According to LAK with a full core hole on r2SCAN geometries, an O atom (of a hydroxyl; neighbours Ga at 1.88 Å (which has 4 O), Zn at 2.09 Å (4 O), Zn at 2.12 Å (5 O); H at 0.976 Å; 0.98 Å from the defect) at interstitial H (charge +1; as a hydroxyl; nearest metals Ga at 2.3 Å, Zn at 2.6 Å, Zn at 2.7 Å, Ga at 2.9 Å and In at 3.1 Å) in underdense amorphous InGaZnO4 of density 5.53 g/cm³ (1 eV broadening, energies calibrated against the measured ZnO peak) (remark: not checked against measurements; a learned potential made the glass) has a peak cross-section of the O K-edge absorption (the only peak) of 1.74 Mb.
At the r2SCAN with half a core hole level, an O atom (neighbours Zn at 1.95 Å (which has 4 O), Zn at 1.98 Å (4 O), In at 2.08 Å (6 O), In at 2.08 Å (6 O)) in amorphous indium zinc oxide with an atomic In:Zn ratio of 1:3 (quenched sample no. 3, free of defects, convolved with a 1 eV broadening function, energies calibrated on the observed peak of ZnO) (remark: not checked against measurements; a learned potential made the glass) shows a peak cross-section of the O K-edge absorption (the only peak) of 1.33 Mb.
At the r2SCAN with half a core hole level, an O atom (neighbours Zn at 1.89 Å (which has 3 O), Zn at 1.97 Å (4 O), Zn at 2.04 Å (4 O), Zn at 2.12 Å (4 O); 3.14 Å from the defect) at an O vacancy (charge +2; the missing O was bonded to 1 In and 3 Zn; nearest metals Zn at 2.2 Å, Zn at 2.6 Å, In at 2.7 Å, Zn at 2.7 Å and Zn at 3.3 Å) in amorphous In-Ga-Zn oxide (In:Ga:Zn = 3:1:1) (1 eV broadening, energy scale calibrated to ZnO's measured peak) (remark: not checked against measurements; a learned potential made the glass) shows a peak cross-section of the O K-edge absorption (the only peak) of 1.46 Mb.
According to r2SCAN with half a core hole, an O atom (neighbours Zn at 1.92 Å (which has 4 O), In at 2.16 Å (6 O), In at 2.17 Å (6 O), In at 2.24 Å (5 O)) in amorphous 4:1:1 indium-gallium-zinc oxide (quenched sample no. 4, free of defects, convolved with a 1 eV broadening function, energies calibrated on the observed peak of ZnO) (remark: not checked against measurements; a learned potential made the glass) has a peak cross-section of the O K-edge absorption (1st of 2 peaks) of 0.92 Mb and a peak cross-section of the O K-edge absorption (2nd of 2 peaks) of 1.09 Mb.
According to r2SCAN with a full core hole, an O atom (neighbours Zn at 2.01 Å (which has 4 O), In at 2.10 Å (5 O), Zn at 2.10 Å (5 O), In at 2.17 Å (5 O)) in amorphous 1:1:4 indium-gallium-zinc oxide (quenched sample no. 3, free of defects, convolved with a 1 eV broadening function, energies calibrated on the observed peak of ZnO) (remark: not checked against measurements; a learned potential made the glass) has a peak cross-section of the O K-edge absorption (1st of 5 peaks) of 0.73 Mb, a peak cross-section of the O K-edge absorption (2nd of 5 peaks) of 0.79 Mb, a peak cross-section of the O K-edge absorption (3rd of 5 peaks) of 0.71 Mb, a peak cross-section of the O K-edge absorption (4th of 5 peaks) of 0.74 Mb and a peak cross-section of the O K-edge absorption (5th of 5 peaks) of 0.43 Mb.